Within DFT-PBEsol, NbV3Si3Ge in Pm is found to have an average nearest-neighbor distance at the 12-coordinate V site of 2.708 Å.
VTi3Si3Ge in Pm, monoclinic was studied in DFT-PBEsol, where its average nearest-neighbor distance at the 12-coordinate V site equals 2.722 Å.